Formula & System & Method & Remark & ΔE$_{seg}$ for the lowest-energy segregation site, bulk NiSi substitutional reference (negative = attractive) [eV] \\
\hline
Mo on the Ni site at the (011) twin boundary in MnP-type NiSi & one impurity atom per 0.66 nm² & r2SCAN meta-GGA & not checked against measurements & -0.17 \\